orthorhombic AlIn5Mg6 in Immm; DFT-r2SCAN; average QTAIM charge of Mg 1.44 e; average QTAIM charge of In -1.49 e; average QTAIM charge of Al -1.19 e
monoclinic Co2Ni3Ti4 in C2/m; DFT-r2SCAN; average QTAIM charge of Ti 1.27 e; average QTAIM charge of Co -1.02 e; average QTAIM charge of Ni -1.02 e
orthorhombic La2Ni9Si in Cmmm; DFT-r2SCAN; average QTAIM charge of La 1.43 e; average QTAIM charge of Ni -0.32 e; average QTAIM charge of Si -0.01 e
monoclinic C6H7N3O in C2/c; r2SCAN+rVV10; average QTAIM charge of C 0.42 e; average QTAIM charge of H 0.24 e; average QTAIM charge of O -1.26 e; average QTAIM charge of N -0.99 e
tetragonal Ge2LaPd2 in P4/nmm; DFT-r2SCAN; average QTAIM charge of La 1.61 e; average QTAIM charge of Pd -0.73 e; average QTAIM charge of Ge -0.07 e
monoclinic BrCl2F3Rb6 in C2/m; r2SCAN+rVV10; average QTAIM charge of Rb 0.86 e; average QTAIM charge of Br -0.81 e; average QTAIM charge of Cl -0.84 e; average QTAIM charge of F -0.89 e
Li3CaCrN3 in R-3; DFT-r2SCAN; average QTAIM charge of Li 0.86 e; average QTAIM charge of Ca 1.48 e; average QTAIM charge of Cr 1.29 e; average QTAIM charge of N -1.78 e
RhPd8Au2 in C2/m; DFT-r2SCAN; average QTAIM charge of Rh 0.22 e; average QTAIM charge of Pd 0.02 e; average QTAIM charge of Au -0.18 e
orthorhombic Ni5Si2Zr in Immm; DFT-r2SCAN; average QTAIM charge of Zr 1.72 e; average QTAIM charge of Ni -0.44 e; average QTAIM charge of Si 0.23 e
orthorhombic La6P4Sb in Cmcm; r2SCAN+rVV10; average QTAIM charge of La 1.51 e; average QTAIM charge of Sb -1.75 e; average QTAIM charge of P -1.81 e
orthorhombic AgMgZn2 in Pmmn; DFT-r2SCAN; average QTAIM charge of Mg 1.58 e; average QTAIM charge of Ag -0.90 e; average QTAIM charge of Zn -0.34 e
rhombohedral Au3Ca2Sn2 in R-3m; DFT-r2SCAN; average QTAIM charge of Ca 1.42 e; average QTAIM charge of Au -1.03 e; average QTAIM charge of Sn 0.12 e
rhombohedral CrS8Zr3 in R-3m; r2SCAN+rVV10; average QTAIM charge of Cr 1.42 e; average QTAIM charge of Zr 2.17 e; average QTAIM charge of S -0.99 e
rhombohedral Br8HgLi3Na3 in R-3m; r2SCAN+rVV10; average QTAIM charge of Na 0.87 e; average QTAIM charge of Li 0.91 e; average QTAIM charge of Hg 0.75 e; average QTAIM charge of Br -0.76 e
monoclinic AuBa4ClI2 in P2/m; r2SCAN+rVV10; average QTAIM charge of Ba 1.21 e; average QTAIM charge of Au -1.99 e; average QTAIM charge of I -0.94 e; average QTAIM charge of Cl -0.98 e
monoclinic Cl6MoPb in C2/c; r2SCAN+U+rVV10; average QTAIM charge of Pb 1.39 e; average QTAIM charge of Mo 1.99 e; average QTAIM charge of Cl -0.56 e
orthorhombic Co2(PO4)(OH) (cobalt hydroxyphosphate) in Pnnm; r2SCAN+U; average QTAIM charge of Co 1.45 e; average QTAIM charge of H 0.59 e; average QTAIM charge of P 3.87 e; average QTAIM charge of O -1.47 e
cubic BaLiNaSn in F-43m; DFT-r2SCAN; average QTAIM charge of Na 0.74 e; average QTAIM charge of Li 0.85 e; average QTAIM charge of Ba 1.01 e; average QTAIM charge of Sn -2.60 e
orthorhombic Ge3La2Li2 in Cmcm; DFT-r2SCAN; average QTAIM charge of Li 0.84 e; average QTAIM charge of La 1.41 e; average QTAIM charge of Ge -1.50 e
rhombohedral Cr3Na4NpS8 in R-3m; DFT-r2SCAN; average QTAIM charge of Na 0.86 e; average QTAIM charge of Cr 1.40 e; average QTAIM charge of Np 1.90 e; average QTAIM charge of S -1.19 e
monoclinic F8RaSc2 in C2/m; DFT-r2SCAN; average QTAIM charge of Ra 1.79 e; average QTAIM charge of Sc 2.28 e; average QTAIM charge of F -0.79 e
triclinic Br6CsLi2Tl in P1; r2SCAN+rVV10; average QTAIM charge of Cs 0.87 e; average QTAIM charge of Li 0.90 e; average QTAIM charge of Tl 1.16 e; average QTAIM charge of Br -0.64 e
triclinic C4H12Cu3Mo2N2O10 in P-1; r2SCAN+U+rVV10; average QTAIM charge of N -1.11 e; average QTAIM charge of H 0.22 e; average QTAIM charge of Cu 1.23 e; average QTAIM charge of Mo 2.73 e; average QTAIM charge of C 0.30 e; average QTAIM charge of O -1.08 e
orthorhombic ordered BiSb0.5As1.5 in Pmmn; r2SCAN+rVV10; average QTAIM charge of Bi 0.66 e; average QTAIM charge of Sb 0.53 e; average QTAIM charge of As -0.62 e
orthorhombic Cr2Pd3Pt3 in Pmmm; DFT-r2SCAN; average QTAIM charge of Cr 1.12 e; average QTAIM charge of Pd -0.20 e; average QTAIM charge of Pt -0.55 e
rhombohedral CrFe8Sc3 in R3m; DFT-r2SCAN; average QTAIM charge of Sc 1.45 e; average QTAIM charge of Cr 0.42 e; average QTAIM charge of Fe -0.60 e
YAgGa2 in Pnma; DFT-r2SCAN; average QTAIM charge of Y 1.62 e; average QTAIM charge of Ag -0.61 e; average QTAIM charge of Ga -0.50 e
tetragonal Fe5TaV4 in P4/mmm; DFT-r2SCAN; average QTAIM charge of Ta 0.69 e; average QTAIM charge of V 0.81 e; average QTAIM charge of Fe -0.79 e
orthorhombic Au3La4Rh in Pmm2; DFT-r2SCAN; average QTAIM charge of La 1.43 e; average QTAIM charge of Rh -1.42 e; average QTAIM charge of Au -1.44 e
tetragonal NbPt6Sn in P4/mmm; DFT-r2SCAN; average QTAIM charge of Nb 1.75 e; average QTAIM charge of Pt -0.48 e; average QTAIM charge of Sn 1.11 e
monoclinic As4Sr3Zn2 in C2/m; r2SCAN+rVV10; average QTAIM charge of Sr 1.42 e; average QTAIM charge of Zn 0.40 e; average QTAIM charge of As -1.27 e
Y2Al in P63/mmc; DFT-r2SCAN; average QTAIM charge of Y 1.17 e; average QTAIM charge of Al -2.35 e